α-cristobalite SiO2(101) with 4.9 single silanols per nm², reaction O-H* + BCl3 + MeNH2 → O-BCl2* + MeNH2·HCl (first ligand exchange), 1.63 nm² cell by r²SCAN+rVV10 -> highest occupied level of the slab relative to the vacuum level before the reaction -8.31 eV, E_LUMO − E_vac of the slab before reaction -1.59 eV, slab HOMO energy vs. vacuum after reaction (any gas-phase product removed) -8.07 eV, lowest unoccupied eigenvalue of the final-state slab (E_vac = 0, any gas-phase product removed) -1.74 eV